Simulation summary

compound, space group, case, theory, remark, result
Ag₂BeSiTe₄, No. 82, -, "the study of doping limits (r2SCAN+rVV10, against HSE06's band edges)", -, n-type doping limit below the conduction-band bottom 1.054 eV; p-type doping limit above the valence-band top -0.15 eV
CdZnO2, R-3m, -, HSE06, -, calculated least direct gap 1.61 eV; calculated band gap with spin-orbit coupling 1.52 eV
LiTl₃O₂, No. 12, -, HSE06, -, calculated least direct gap 1.38 eV
Zr₂CSe MAX phase(10-10) surface, -, -, r2SCAN+rVV10, -, surface energy 1.92 J/m2
MnNi₁₄Al, No. 123, -, r2SCAN, -, largest atomic moment 3.51 μB; magnetisation 0.83 T; size of the spin polarisation at Fermi level 70 %; lead of parallel spins over the best other order 17 meV per magnetic atom
Mg₂GeO₄, No. 227, Na interstitial (Naᵢ), "the study of a defect (r2SCAN, against HSE06's band edges, with one trapped carrier's self-interaction removed)", -, "defect's formation energy in mid-gap, under the growth that favours it 3.71 eV; interstitial's formation energy in mid-gap, from its element 2.40 eV"
ordered Mg₀.₅Hg₀.₅Se, No. 31, -, G0W0 with spin-orbit coupling, -, calculated band gap 1.50 eV
K₂Mo₂O₇, No. 2, -, HSE06, -, calculated least direct gap 4.87 eV
Mn₅Ge, No. 65, -, r2SCAN, -, density 6.52 g/cm³; energy above competing phases 23 meV/atom; cohesive energy 3.42 eV/atom; states at Fermi level 0.56 per eV per atom
fergusonite SmNbO₄(010) surface, -, -, band alignment in G0W0 (on r2SCAN's bands), 4f levels left out, ionisation energy by G0W0 at the most stable face 8.53 eV; electron affinity by G0W0 at the most stable face 2.79 eV
ZnGaPS, No. 160, Si dopant on a P site (Si_P), "r2SCAN, against HSE06's band edges", -, "defect's deepest level, from the nearer band edge 0.59 eV; dopant acceptor level above the valence-band top 0.59 eV"
TeSe3O, P1, -, HSE06, -, calculated least direct gap 2.11 eV; calculated band gap with spin-orbit coupling 1.71 eV
NiS₂O₆F₂, No. 148, -, r2SCAN+U+rVV10, the magnetic order is undecided, largest atomic moment 1.75 μB; magnetisation 0.17 T; lead of parallel spins over the best other order 0.0 meV per magnetic atom
Li4TaNb3O12, R3, -, r2SCAN+rVV10, -, bulk modulus 126 GPa
Mg₄Hg₁₁CrS₁₆, No. 121, -, r2SCAN+rVV10, the magnetic order is undecided, largest atomic moment 3.29 μB; magnetisation 0.06 T; lead of parallel spins over the best other order 0.0 meV per magnetic atom
ordered ZnSe₀.₂₅S₀.₇₅, No. 215, -, r2SCAN, -, density 4.46 g/cm³; energy above competing phases 8 meV/atom; cohesive energy 3.09 eV/atom
In₂GeSe, No. 122, Br dopant on a Se site (Br_Se), a hydrogen-like model (on r2SCAN's band mass), a hydrogen-like estimate, "defect's donor level by HSE06, below the conduction-band bottom 0.00 eV; defect's deepest level by HSE06, from the nearer band edge 0.00 eV"
PtSnTe(001) surface, No. 198, -, r2SCAN+rVV10, -, adsorption energy of O by the try's functional 1.34 eV
Pd₅AlP, No. 123, -, r2SCAN, -, formation energy -0.68 eV/atom
ordered Sr₀.₇₅Ca₀.₂₅S, No. 65, -, HSE06, -, magnetic moment 0.00 μB/atom
Sc₃Hf₂N₄, No. 12, -, r2SCAN, -, bulk modulus 190 GPa
NbTe₅(041) surface, No. 63, -, r2SCAN+rVV10, -, surface energy 0.20 J/m2
TaCu₃, No. 123, -, r2SCAN, -, formation energy 0.09 eV/atom
SrGaAlSe₄, No. 125, -, HSE06, -, calculated band gap 2.76 eV
Sc₂Tc₃Fe, No. 194, -, r2SCAN, -, calculated band gap 0.00 eV
Zr2Pd9Hg, P4/mmm, -, r2SCAN, -, magnetic moment 0.00 μB/atom
Bi₃Nb₁₂WO₃₆, No. 1, -, r2SCAN, -, volume 12.9 Å³/atom
Li₂CaAu₃(10-10) surface, No. 194, -, r2SCAN, -, work function 3.35 eV
NiPt₅(151) surface, No. 65, -, r2SCAN, -, work function 5.33 eV
Sc₃GaO₆, No. 148, treated as non-magnetic, r2SCAN, -, density 4.39 g/cm³; cohesive energy 6.60 eV/atom
orthorhombic LuAlO₃, -, atoms: as cut, G₀W₀@r2SCAN, -, calculated band gap by G0W0 8.85 eV
BeSi₁₂O₂₄, No. 1, treated as non-magnetic, r2SCAN, -, calculated least direct gap 5.29 eV